BEEF-vdW run on Mg3Sc4Ru (P4/mmm), (110) surface, 11.4 Å film finished: work function = 3.69 eV
HSE06 run on SnIrRuTi (I-4m2), neutral ruthenium on the tin site (Ru_Sn), 32 atoms per supercell finished: density of states within about 0.4 eV of the Fermi level = 0.221 states/eV per atom
GAM run on AuPdSrSi2 (I-4m2), (100) facet, 8.7-Å-thick slab finished: density of states within about 0.2 eV of the Fermi level = 0.556 states/eV per atom
r2SCAN run on Hf2Pt2AlSb (Fdd2), neutral Hf-on-Pt antisite, 24-atom cell finished: mean outward shift of the defect site's first shell of neighbours = 0.094 Å, largest shift of a host atom = 0.490 Å
r2SCAN run on Co3CsO6 (C2/m) finished: density of states within about 0.2 eV of the Fermi level = 0.493 states/eV per atom, spin polarisation near the Fermi level = -99.68 %, largest spin moment on one atom = 0.548 μB
LDA run on Ga3B2P3Sb2 (R3m), (11-20) facet, 3.8-Å-thick slab finished: electron affinity = 4.16 eV
r2SCAN+D3(BJ)-ATM run on Ca2SrTe3 (Immm), (010) facet, 16.1-Å-thick slab finished: theoretical band gap = 2.11 eV
MS-PBEl run on Sn2GeSi9 (Pmm2), neutral Si-on-Ge antisite, 48-atom cell, from the pure elements (remark: doubtful: it includes the strain energy of another functional's geometry) finished: formation energy = -0.04 eV
r2SCAN run on Ga2Zn3Ge3N8 (P-4), antimony dopant on a germanium site (Sb_Ge) (site 1 of 2), 16.7% Sb-doped finished: lattice constant a = 4.565 Å, lattice constant c = 9.002 Å, mean distance from the doped site to its 4 nearest neighbours = 2.040 Å, change in volume per atom = 3.134 %
PET-OMAD-S (machine-learned potential) run on YPt2Pd3 (R-3m) finished: formation energy = -0.60 eV per atom
r2SCAN+SOC run on CuAgBaS2 (Cmme) finished: volume = 22.0 Å³ per atom
revTPSS run on Ge2STe (R3m), (11-20) surface, 6.0 Å film (remark: doubtful: it includes the strain energy of another functional's geometry) finished: surface energy = 0.34 J/m²
WC run on GaCoRuZr (F-43m), manganese dopant on a cobalt site (Mn_Co), 25% Mn-doped finished: density of states within about 0.4 eV of the Fermi level = 0.509 states/eV per atom, spin polarisation near the Fermi level = -43.15 %, net spin moment of the cell = 1.84 μB, largest spin moment on one atom = 2.224 μB
PBEsol run on Ga3PtY3 (P-1), neutral platinum on the gallium site (Pt_Ga) (next to 1 Ga and 3 Pt), 28 atoms per supercell finished: density of states within about 0.4 eV of the Fermi level = 0.726 states/eV per atom
HSE06 run on TiRb2Br4I2 (C2/m), (010) facet, 11.2-Å-thick slab finished: ionization energy = 6.75 eV
r2SCAN run on Ti3C2Si (P63/mmc), Mg substituting for Si, 1 in 8 finished: density of states within about 0.4 eV of the Fermi level = 0.311 states/eV per atom
HSE06 run on V5WRu4 (P4/mmm), (110) surface, 8.5 Å film (remark: doubtful: it includes the strain energy of another functional's geometry) finished: surface energy = 2.76 J/m²
HSE06 run on wurtzite InAs, niobium dopant on an indium site (Nb_In), 1 out of 18 finished: theoretical gap between filled and empty levels = 0.316 eV, largest spin moment on one atom = 1.372 μB
HSE06+D3(BJ) run on ZrHf3SeTe7 (Cm), isolated sheet, 1L nanosheet (remark: doubtful) finished: theoretical smallest direct gap = 0.238 eV
HSE06 run on perovskite ZnGeO3 (Pnma) finished: theoretical widest gap near the Fermi level = 4.002 eV, theoretical gap between filled and empty levels = 4.002 eV
PBEsol run on In2Ga13Al9N15P9 (P31m), close pair (remark: doubtful: the cells may differ in a second way, such as a distortion that only some of them made, so their differences needn't come from the stated change) finished: interaction energy of the pair (negative for attraction) = -0.123 eV
optB88-vdW run on Nb4Sr3O12 (Im-3) finished: density of states within about 0.4 eV of the Fermi level = 0.172 states/eV per atom
HSE06 run on NbK3Se2Te2 (Fmm2), (110) facet, 16.2-Å-thick slab finished: mean distance to the nearest neighbour = 2.794 Å, distance between the film's outermost nuclei = 15.24 Å, shortest distance between two atoms = 2.352 Å
r2SCAN run on Fe2CoB2 (P4/mbm), (101) surface, 6.3 Å film finished: density of states within about 0.2 eV of the Fermi level = 0.591 states/eV per atom, spin polarisation near the Fermi level = -47.34 %, largest spin moment on one atom = 2.860 μB